Simulation summary

diffusion of S along the Σ9 (114)[1-10] symmetric tilt grain boundary of fcc Ir | DFT-PBEsol (remark: the same calculation in r2SCAN missed its lab check) | segregation energy from its most stable site in bulk Ir (negative if bound): -1.70 eV